Simulation summary

rhombohedral BHf2Te (space group R-3m, rhombohedral) by DFT (r2SCAN) => real permittivity ε′ at 633 nm 7.2, ε″(633 nm) 13
delafossite CuEuO2 by r2SCAN+U => real permittivity ε′ at 633 nm 2.9, ε″(633 nm) 1.1
tetragonal Ag3Ba2O6Sr (space group P4/mmm, tetragonal) by DFT (r2SCAN) => real permittivity ε′ at 633 nm 0.90, ε″(633 nm) 1.8
monoclinic Al11CaPd (space group C2/m, monoclinic) by DFT (r2SCAN) => real permittivity ε′ at 633 nm -26, ε″(633 nm) 30
trigonal Mg6PdPt2 (space group P-3m1, trigonal) by DFT (r2SCAN) => real permittivity ε′ at 633 nm -8.3, ε″(633 nm) 8.8
tetragonal CaGaOSc2 (space group P4/mmm, tetragonal) by DFT (r2SCAN) => real permittivity ε′ at 633 nm 1.4, ε″(633 nm) 24
Ni3Ga2 (space group R-3m) by DFT (r2SCAN) => real permittivity ε′ at 633 nm -4.2, ε″(633 nm) 12
orthorhombic Au2Ga3Y3 (space group Cmcm, orthorhombic) by DFT (r2SCAN) => real permittivity ε′ at 633 nm -3.5, ε″(633 nm) 13
orthorhombic CaSe4Y3 (space group Cmmm, orthorhombic) by DFT (r2SCAN) => real permittivity ε′ at 633 nm -2.8, ε″(633 nm) 1.7
orthorhombic Mg6Pt5 (space group Cmmm, orthorhombic) by DFT (r2SCAN) => real permittivity ε′ at 633 nm -9.6, ε″(633 nm) 13
monoclinic Hf5Sc (space group Cm, monoclinic) by DFT (r2SCAN) => real permittivity ε′ at 633 nm 7.0, ε″(633 nm) 22
tetragonal BIr2PdSc (space group P4/mmm, tetragonal) by DFT (r2SCAN) => real permittivity ε′ at 633 nm 13, ε″(633 nm) 29